At the r²SCAN+rVV10 level, a C atom (bonded to 3 H and N; one of 8 alike) of intact adsorbed Zr(NMe2)4 on pristine Al(111) (adsorbed at a surface density of 0.91 × 10¹⁴ per cm²) shows a shortest bond length C-H of 1.09 Å, a longest bond length C-H of 1.10 Å, a bond length C-N of 1.47 Å and a height above the adsorbate-free surface's top heavy atom of 3.2 Å.
According to r²SCAN+rVV10, a C atom (bonded to 2 H and 2 C; one of 3 alike) of intact adsorbed Y(EtCp)3 on α-cristobalite SiO2(101) with 4.9 single silanols per nm² (coverage 0.61 per nm²) has a shortest bond length C-H of 1.09 Å, a longest bond length C-H of 1.10 Å, a shortest bond length C-C of 1.50 Å, a longest bond length C-C of 1.53 Å and a height above the adsorbate-free surface's top heavy atom of 5.9 Å.
According to r²SCAN+rVV10, a C atom (in C12H30N4W; bonded to 3 H and N; C-N 1.47 Å; one of 3 alike) of reacted W(NtBu)2(NMe2)2 (turned into C12H31N4OW (with OH from the slab, on Hf and O)) on surface-hydroxylated m-HfO2(-111) (2.3 OH_t and 2.3 OH_br per nm²) (adsorbed at a surface density of 0.57 × 10¹⁴ per cm²) (remark: other products may be lower) has a shortest bond length C-H of 1.09 Å, a longest bond length C-H of 1.10 Å and a height above the adsorbate-free surface's top heavy atom of 1.5 Å.
According to r²SCAN+rVV10, a C atom (bonded to 3 H and Hf, and to 3 Ru of the surface) of intact adsorbed Hf(MeCp)2Me(OMe) on pristine Ru(0001) (adsorbed at a surface density of 0.63 × 10¹⁴ per cm²) (remark: partly dissociated, with a bond stretched by over 18%; at best metastable, as a reacted form is lower) has a shortest bond length C-H of 1.11 Å, a longest bond length C-H of 1.17 Å, a bond length C-Hf of 2.78 Å, a shortest bond length C-Ru (to the surface) of 2.16 Å, a longest bond length C-Ru (to the surface) of 2.51 Å and a height above the adsorbate-free surface's top heavy atom of 1.8 Å.
At the r²SCAN+rVV10 level, a C atom (in a molecule with no bond to the surface; bonded to 3 H and N; one of 3 alike) of intact adsorbed NMe3 on OH/H-terminated Si(100)-(2×1) (one of each per dimer, all OH on the same side of the dimer row) (adsorbed at a surface density of 0.85 × 10¹⁴ per cm²) (remark: the surface is metastable, as it has a lower form) shows a shortest bond length C-H of 1.09 Å, a longest bond length C-H of 1.10 Å, a bond length C-N of 1.46 Å and a height above the adsorbate-free surface's top heavy atom of 2.6 Å.
At the r²SCAN+rVV10 level, a C atom (bonded to 3 H and Al; C-Al 1.97 Å) of intact adsorbed AlMe3 on AlN(10-10) with coadsorbed NH2 and H, one on each first-layer Al and N atom, respectively (adsorbed at a surface density of 1.08 × 10¹⁴ per cm²) shows a shortest bond length C-H of 1.09 Å, a longest bond length C-H of 1.10 Å and a height above the adsorbate-free surface's top heavy atom of 3.2 Å.
At the r²SCAN+rVV10 level, a C atom (in C9H24N3Zr; bonded to 2 H, N and C; one of 3 alike) of the adsorbed product of the step O-H* + Zr(NEtMe)4 → O-Zr(NEtMe)3* + HNEtMe on amorphous Ta2O5 with 4.7 OH per nm² (coverage 0.79 per nm²) (remark: one small patch, and a learned potential made the glass; the surface is metastable, as it has a lower form; the product may have lower forms) shows a shortest bond length C-H of 1.09 Å, a longest bond length C-H of 1.10 Å, a bond length C-N of 1.46 Å, a bond length C-C of 1.53 Å and a height above the adsorbate-free surface's top heavy atom of 0.5 Å.
According to r²SCAN+rVV10, a C atom (bonded to 3 H and N; one of 3 alike) of intact adsorbed NMe3 on pristine Co(0001) (adsorbed at a surface density of 1.19 × 10¹⁴ per cm²) has a shortest bond length C-H of 1.09 Å, a longest bond length C-H of 1.10 Å, a bond length C-N of 1.47 Å and a height above the adsorbate-free surface's top heavy atom of 3.0 Å.
At the r²SCAN+rVV10 level, a C atom (in C3H9Si; bonded to 3 H and Si; one of 3 alike) of reacted SiHMe3 (split into C3H9Si (on Pt) and H (on Pt)) on bare Pt(111) (coverage 0.94 per nm²) (remark: other products may be lower) shows a shortest bond length C-H of 1.09 Å, a longest bond length C-H of 1.10 Å, a bond length C-Si of 1.87 Å and a height above the adsorbate-free surface's top heavy atom of 3.3 Å.
At the r²SCAN+rVV10 level, a C atom (bonded to 3 H and Al; C-Al 1.98 Å) of intact adsorbed AlMe2(OiPr) on hydroxylated m-ZrO2(-111) slab with 4.5 bridge-bonded OH per nm² of surface (adsorbed at a surface density of 0.75 × 10¹⁴ per cm²) (remark: a bond of the surface opens) shows a shortest bond length C-H of 1.09 Å, a longest bond length C-H of 1.10 Å and a height above the adsorbate-free surface's top heavy atom of 3.2 Å.
At the r²SCAN+rVV10 level, a C atom (in C2H6N; bonded to 3 H and N; one of 2 alike) of the adsorbed product of the step ZrCp(NMe2)3 → Zr(C5H5)(NMe2)2* + NMe2* on clean TiN(100) slab (adsorbed at a surface density of 0.86 × 10¹⁴ per cm²) (remark: the program warned about the relaxation's electronic state; the product may have lower forms) shows a shortest bond length C-H of 1.09 Å, a longest bond length C-H of 1.11 Å, a bond length C-N of 1.44 Å and a height above the adsorbate-free surface's top heavy atom of 2.9 Å.
At the r²SCAN+rVV10 level, a C atom (in C4H13N2Si; bonded to 3 H and N; one of 4 alike) of the adsorbed product of the step Si-H* + SiH(NMe2)3 → Si-SiH(NMe2)2* + HNMe2 on dimerized (100) surface of Si0.5Ge0.5 with (2×1) periodicity and one hydrogen atom adsorbed on each dimer atom (adsorbed at a surface density of 0.82 × 10¹⁴ per cm²) (remark: one random arrangement of the alloy; the product may have lower forms) shows a shortest bond length C-H of 1.09 Å, a longest bond length C-H of 1.10 Å, a bond length C-N of 1.45 Å and a height above the adsorbate-free surface's top heavy atom of 3.9 Å.
At the r²SCAN+rVV10 level, a C atom (bonded to 3 H and C; one of 2 alike) of intact adsorbed HNEt2 on pristine Ir(111) (adsorbed at a surface density of 0.98 × 10¹⁴ per cm²) shows a shortest bond length C-H of 1.09 Å, a longest bond length C-H of 1.10 Å, a bond length C-C of 1.51 Å and a height above the adsorbate-free surface's top heavy atom of 3.3 Å.
According to r²SCAN+rVV10, a C atom (in a molecule with no bond to the surface; bonded to 3 H and N; one of 6 alike) of intact adsorbed SiH(NMe2)3 on β-Si3N4(0001) with 6.0 NH2 and 6.0 NH per nm² (coverage 0.67 per nm²) has a shortest bond length C-H of 1.09 Å, a longest bond length C-H of 1.10 Å, a bond length C-N of 1.45 Å and a height above the adsorbate-free surface's top heavy atom of 2.4 Å.
At the r²SCAN+rVV10 level, a C atom (bonded to 3 H and In; C-In 2.20 Å) of intact adsorbed (3-dimethylaminopropyl)dimethylindium on amorphous InGaZnO4 with 6.9 OH per nm² (coverage 0.86 per nm²) (remark: one small patch, and a learned potential made the glass; the surface is metastable, as it has a lower form; partly dissociated, with a bond stretched by over 18%; a bond of the surface opens) shows a shortest bond length C-H of 1.09 Å, a longest bond length C-H of 1.10 Å and a height above the adsorbate-free surface's top heavy atom of 1.0 Å.
According to r²SCAN+rVV10, a C atom (in C2H6N; bonded to 3 H and N; C-N 1.46 Å) of reacted SiH(NMe2)3 (split into C4H12N2Si (on Ga and O), H (on Ga) and C2H6N (on Ga)) on clean β-Ga2O3(010) surface (adsorbed at a surface density of 0.73 × 10¹⁴ per cm²) (remark: the surface is metastable, as it has a lower form; other products may be lower) has a shortest bond length C-H of 1.09 Å, a longest bond length C-H of 1.10 Å and a height above the adsorbate-free surface's top heavy atom of 2.4 Å.
At the r²SCAN+rVV10 level, a C atom (in C8H25N4Ti; bonded to 3 H and N; one of 8 alike) of reacted Ti(NMe2)4 (turned into C8H25N4Ti (with H from the slab, on O)) on hydroxylated anatase TiO2(001), with 4.7 terminal OH per nm² (coverage 0.78 per nm²) (remark: the real surface's full reconstruction is left out; other products may be lower) shows a shortest bond length C-H of 1.09 Å, a longest bond length C-H of 1.10 Å, a bond length C-N of 1.44 Å and a height above the adsorbate-free surface's top heavy atom of 1.8 Å.
According to r²SCAN+rVV10, a C atom (bonded to 3 H and C; 1.8 Å above the adsorbate-free surface's top heavy atom) of intact adsorbed acetylacetone (enol) on hydroxylated α-Al2O3(0001), with 5.1 terminal OH and 5.1 bridging OH per nm² (coverage 0.73 per nm²) (remark: a bond of the surface opens) has a shortest bond length C-H of 1.09 Å, a longest bond length C-H of 1.10 Å and a bond length C-C of 1.49 Å.
At the r²SCAN+rVV10 level, a C atom (bonded to 3 H and In; C-In 2.24 Å; one of 2 alike) of intact adsorbed InMe3 on clean GaN(10-10) slab (adsorbed at a surface density of 1.01 × 10¹⁴ per cm²) (remark: at best metastable, as a reacted form is lower) shows a shortest bond length C-H of 1.09 Å, a longest bond length C-H of 1.10 Å and a height above the adsorbate-free surface's top heavy atom of 2.2 Å.